gas-phase conversion of TiBr3F to TiBr2F2 via protonolysis by HF with release of HBr; ωB97X-D3(BJ); Ti-Br distance (reacting bond in the first reactant): 2.31 Å; Ti-Br Mayer bond order (reacting bond in the first reactant): 1.20; Hirshfeld charge on the Ti in the first reactant: 0.43 e; H-F distance (reacting bond in the second reactant): 0.93 Å; H-F Mayer bond order (reacting bond in the second reactant): 0.97